rubidium germanium triiodide (RbGeI₃) (space group No. 160)
functional: HSE06 hybrid DFT
computed lowest direct bandgap: 3.95 eV

CuPt-type GaInP₂
functional: HSE06 hybrid DFT
computed lowest direct bandgap: 1.49 eV
experiment: band gap 1.85 eV (CuPt-ordered, 298 K, ordered alloy, smallest gap observed)

TbTlF₄ (space group No. 156)
functional: HSE06 hybrid DFT
remark: 4f levels left out
computed lowest direct bandgap: 5.29 eV

SrCd3O4 (space group R-3c)
functional: PBE0
computed lowest direct bandgap: 1.69 eV
calculated density: 7.25 g/cc
ΔE vs. competing phases: 41 meV atom⁻¹

Ti₃Mg₂O₈ (space group No. 12)
functional: r2SCANh
computed lowest direct bandgap: 3.97 eV
calculated density: 3.80 g/cc
ΔE vs. competing phases: 65 meV atom⁻¹

(SF3)(BF4) (space group Pnma)
functional: HSE06 hybrid DFT
computed lowest direct bandgap: 7.60 eV

NiSr₃O₄ (space group No. 63)
functional: HSE06 hybrid DFT
computed lowest direct bandgap: 4.15 eV
computed band gap with SOC: 3.85 eV

Mg₂GeSiAs₄ (space group No. 82)
functional: HSE06 hybrid DFT
computed lowest direct bandgap: 1.87 eV